formula  symmetry  case  functional  remark  result
RhLaSi₂  C2/c  -  PBEsol  -  average DOS within approximately ±0.4 eV of the Fermi level 0.550 states/eV per atom
Al₂Ga₅InN₈  P3m1  point defect Cuᵢ[0], 48-atom simulation cell, with respect to the elemental phases  LDA  doubtful: it includes the strain energy of another functional's geometry  ΔE_f 3.84 eV
UBi2O6  P-3m1  -  HSE06  -  cell volume per atom 13.7 Å^3/atom
Ge₃Se₄(010) surface  C2/m  5.6 Å slab  HSE06  doubtful: this k-mesh is coarse for a metal  ionization potential (IP) 4.83 eV